Simulation summary

LaIrSi3 in I4mm, -1% biaxial strain in the (001) plane by PBEsol → strain perpendicular to the (001) plane 0.780 %
Zr2Ag in I4/mmm, -0.75% biaxial strain in the (001) plane by PBEsol → strain perpendicular to the (001) plane 1.158 %
rutile GeO2 in P4_2/mnm, -3.6% biaxial strain in the (001) plane by PBEsol → strain perpendicular to the (001) plane 2.635 %
BeSO4 in I-4, -2.4% biaxial strain in the (001) plane by PBEsol → strain perpendicular to the (001) plane 1.351 %
ScAlN2 in P-4m2, +2% biaxial strain in the (001) plane by PBEsol → strain perpendicular to the (001) plane -2.740 %
ThCr2Si2-type BaCu2S2, +3% biaxial strain in the (001) plane by PBEsol → strain perpendicular to the (001) plane -2.507 %
TiSi2C3 in I-4m2, +1% biaxial strain in the (001) plane by PBEsol → strain perpendicular to the (001) plane -0.867 %
rutile SnO2 in P4_2/mnm, -2.4% biaxial strain in the (001) plane by PBEsol → strain perpendicular to the (001) plane 1.883 %